MACE-MPA-0 (machine-learned potential) run on BaCd2Al (space group Cmcm) finished: lowest q = 0 optical phonon frequency ν_opt (minus sign if imaginary) = 32.73 1/cm
HSE06@PBE run on InGa2TeSe2, 2D sheet, uniaxially strained in-plane by +1%, normal to a shortest lattice vector finished: calculated VBM–CBM gap = 1.8 eV
HISS run on Zr8Mo (space group I4/mmm) finished: calculated VBM–CBM gap = 0.0 eV
EAM (force field) run on Ta5Mo (space group P-3m1) finished: Voigt–Reuss–Hill shear modulus = 75.11 GPa, E_Hill = 200.6 GPa, single-crystal elastic constant C11 = 312.4 GPa, single-crystal elastic constant C12 = 154.6 GPa, single-crystal elastic constant C13 = 142.2 GPa, single-crystal elastic constant C33 = 321.6 GPa
HLE17 run on HfNi2As2 (space group I4/mmm) finished: density of states within about 0.2 eV of the Fermi energy = 0.504 states/eV per atom
PET-OMat-S (machine-learned potential) run on TiMoAlC (space group P-3m1) (remark: without LO-TO splitting) finished: highest-frequency Γ mode without LO–TO splitting = 656 1/cm
SOGGA run on FeSiO3 (space group Pmma) (remark: doubtful: it includes the strain energy of another functional's geometry) finished: formation energy = -1.9 eV/atom [expt.: FeSiO3 (ferrosilite, Pbca): formation enthalpy = -1195.2 kJ/mol (298.15 K)]
v2-sregTM run on La2Zn3Cd5 (space group C2) finished: density of states within about 0.2 eV of the Fermi energy = 0.559 states/eV per atom